DFT results

Task: estimate the PBE result for orthorhombic ordered In0.5Ga0.25Al0.25As (Pmm2) (applied [100]–[001] shear of +3.6%).
Answer: ΔE vs. the undeformed cell 4.238 meV/atom and σ_shear 1.430 GPa

Task: estimate the PBEsol result for LaB2 (P6/mmm) (+1.5% biaxial strain in the (11-20) plane).
Answer: softest optical mode frequency at q = 0 (negative if unstable) 276.2 cm-1

Q: What does PBE give for LiCuB2Si2 (P-3m1) (at 3 GPa)?
A: The unit-cell parameter a is 3.404 Å, the lattice parameter c is 7.157 Å, the crystallographic density Dx is 3.429 g/cm3, the average nearest-neighbour interatomic distance is 2.190 Å and the average Cu-site bond length (12 nearest neighbors) is 2.626 Å.

Task: estimate the r²SCAN result for a sheet of SnGeBi4Te8 (remark: doubtful).
Answer: E_vac − E_VBM 5.3 eV

Q: What does LDA give for monoclinic MgSnGe2N4 (Cm)?
A: The electron band mass is 0.54 mₑ.

Q: What does r2SCAN+D3(BJ) give for trigonal InB5N5P (P3m1)?
A: The V/N is 10 Å^3/atom.

Task: estimate the PBEsol result for orthorhombic Mg3CoSi2O8 (Pmc2_1).
Answer: V/N 10 Å^3/atom

Q: What does TPSS give for monoclinic Ti3GeO8 (Cm) (ε_biax = +3% in the (100) plane, all other strains zero)?
A: The calculated energy band gap is 2.4 eV.